## Ti2NBr (space group No. 187)
DFT-PBE results
lowest zone-center optical phonon frequency (negative if imaginary): 142.9 1/cm

## PtHf3S8 (space group No. 10)
PBE+D3(BJ) results
volume per atom: 21 Å3/atom